compound	space group	case	method	remark	result
WSi2 (tungsten silicide)	I4/mmm, No. 139	-	RPBE + defect scattering theory	not checked against measurements; this defect holds the excess only below a site fraction of about 8e-03 at 400 °C; only the initial slope, as a whole at.% may add far less; may not be converged with the cell's size	dilute-limit residual resistivity increase per at.% of excess W, off-stoichiometry accommodated by vacancies on the Si sublattice 369 μΩ·cm
amorphous 1:1:2 indium-gallium-zinc oxide	-	Ga atom (neighbours O at 1.87, 1.87 and 1.87 Å; nearest metal Ga at 2.90 Å; 1.61 Å from the defect) with the most spin in its sphere at an O vacancy (charge +1; the missing O was bonded to 2 Ga and 1 Zn; nearest metals Ga at 1.6 Å, Ga at 2.0 Å, Zn at 2.3 Å, Zn at 3.5 Å and Ga at 3.6 Å)	r2SCAN meta-GGA	a learned potential made the glass; this form is never the stable one in HSE06	s-like net spin within the atom's PAW radius 0.092 electrons; n_p↑ − n_p↓ within the atomic PAW sphere 0.107 electrons; spin-up minus spin-down d occupation in the atom's PAW sphere 0.005 electrons
Ti at the bcc Mo Σ11 (113)[1-10] symmetric tilt boundary	-	substituting for Mo 3.8 Å from the boundary plane, one solute atom per 0.99 nm²	r2SCAN meta-GGA	this method missed its lab check	segregation energy relative to a substitutional site in bulk Mo (negative = favorable segregation) 0.09 eV
+2 charge state of a peroxide created by self-trapping of holes in a-In-Zn-O (In-to-Zn ratio of 1 to 1)	-	on atoms within a few Å of an O site at the top of the valence band, originally bonded to Zn at 1.90 Å, Zn at 1.92 Å, In at 2.13 Å	HSE06 hybrid DFT	a learned potential made the glass; not checked against measurements, and a related check on crystals missed; one site in one model; includes a lasting rearrangement of the glass	(2+/0) level's depth below the conduction band minimum 1.23 eV; (2+/0) level relative to the valence band maximum 0.72 eV
Si dangling bond (three O back bonds) near the SiO2/Si(001) interface (model 2)	-	2.6 Å into the amorphous SiO2 from interface 1, total charge 0, reaction: among the atoms of Si• + HCl, a step that breaks H-Cl and Si-H and forms Si-H and Si-Cl	HISS	one path at one site in one model; a more direct path may be much lower; the dangling bond's spin starts on another atom; not checked against measurements	energy barrier from the initial state to the transition state 1.21 eV; reverse reaction barrier 0.97 eV
gas-phase ion-pair formation e⁻ + GaCl2(NMe2) → GaCl2⁻ + NMe2⁺ + e⁻	-	-	B2GP-PLYP-D3(BJ)//ωB97X-D3(BJ)	not checked against measurements; a ground state's spin is unsure; the ion is taken intact, though it has a lower isomer	thermochemical onset at 0 K 9.02 eV
gaseous FeOBr2⁻	-	sextet, anion of: dibromooxoiron	ωB97X-D3(BJ)	-	zero-point energy correction 0.107 eV
a 2-atom Ni cluster on bare MgO(100)	-	lowest form found, unreacted with the surface	rev-vdW-DF2	the same calculation in r2SCAN+rVV10 missed its lab check; the program warned about an electronic state	mean adsorption energy per atom relative to free atoms (positive = exothermic) 2.37 eV